Simulation summary

| Crystal | Symmetry | Case | Functional | Result |
|---|---|---|---|---|
| rhombohedral WSSe | R3m | free-standing 2D crystal, 4 layers | PBE+D3(BJ) | average nearest-neighbour interatomic distance 2.454 Å; thickness between the outermost atoms 22.07 Å; average layer-to-layer distance 6.268 Å |
| orthorhombic SrMgO2 | Pnma | (001) facet, 5.4 Å film | DFT-PBEsol | average nearest-neighbour interatomic distance 2.020 Å; distance between the top and bottom atomic planes of the slab 4.202 Å; shortest nearest-neighbor distance 1.875 Å |